Simulation summary

r2SCAN + spin-orbit coupling run on zinc-blende InAs [F-43m] (remark: The undoped crystal's own electrons and holes change the coefficient by 10 μV/K or more up to 10¹⁹ per cm³ at 300 K, up to 10¹⁹ at 600 K and up to 10²⁰ at 900 K, and the second set's often at heavier doping and lower temperature too. Those values, of which some even have their sign reversed, hang on the gap, and on giving electrons and holes the same relaxation time. r2SCAN usually makes a gap too narrow. HSE06 gives these bands a gap of 0.32 eV) finished: undoped thermopower S at 300 K with relaxation time inversely proportional to the DOS = -55 uV/K, undoped thermopower S at 600 K with relaxation time inversely proportional to the DOS = -18 uV/K, undoped thermopower S at 900 K with relaxation time inversely proportional to the DOS = -13 uV/K
r2SCAN + spin-orbit coupling run on Ge2Mg6Si [Immm, orthorhombic] (remark: The undoped crystal's own electrons and holes change the coefficient by 10 μV/K or more up to 10¹⁹ per cm³ at 600 K and up to 10²⁰ at 900 K, and the second set's often at heavier doping and lower temperature too. Those values, of which some even have their sign reversed, hang on the gap, and on giving electrons and holes the same relaxation time. r2SCAN usually makes a gap too narrow. HSE06 gives these bands a gap of 0.47 eV) finished: undoped thermopower S at 300 K with relaxation time inversely proportional to the DOS = -449 uV/K, undoped thermopower S at 600 K with relaxation time inversely proportional to the DOS = -266 uV/K, undoped thermopower S at 900 K with relaxation time inversely proportional to the DOS = -186 uV/K
HSE06 + spin-orbit coupling run on AuGeY [P63mc, hexagonal] finished: undoped thermopower S at 300 K with relaxation time inversely proportional to the DOS = 113 uV/K, undoped thermopower S at 600 K with relaxation time inversely proportional to the DOS = 67 uV/K, undoped thermopower S at 900 K with relaxation time inversely proportional to the DOS = 46 uV/K
r2SCAN + spin-orbit coupling run on BiInTe3 [P21/m, monoclinic] (remark: The undoped crystal's own electrons and holes change the coefficient by 10 μV/K or more up to 10¹⁹ per cm³ at 300 K, up to 10²⁰ at 600 K and up to 10²⁰ at 900 K, and the second set's often at heavier doping and lower temperature too. Those values, of which some even have their sign reversed, hang on the gap, and on giving electrons and holes the same relaxation time. r2SCAN usually makes a gap too narrow. HSE06 gives these bands a gap of 0.24 eV) finished: undoped thermopower S at 300 K with relaxation time inversely proportional to the DOS = -236 uV/K, undoped thermopower S at 600 K with relaxation time inversely proportional to the DOS = -156 uV/K, undoped thermopower S at 900 K with relaxation time inversely proportional to the DOS = -124 uV/K